## orthorhombic SnC2O6 (C222)
SevenNet-0 (machine-learned potential) results
formation energy: -0.99 eV/atom